Formula  Symmetry  Case  Theory  Remark  Formation energy relative to that of Pt's most stable site (extreme Zr-rich limit, where a native defect costs no energy) [eV]  Formation energy relative to that of Pt's most stable site (extreme Si-rich limit, where a native defect costs no energy) [eV]  Formation energy relative to that of Pt's most stable site (chemical potentials midway between their two extremes) [eV]
ZrSi2 (zirconium silicide)  Cmcm  Pt substituting for Si, Si (4c), 1NN: Si, 2.60 Å  PBEsol  not checked against measurements  0.00  0.77  0.00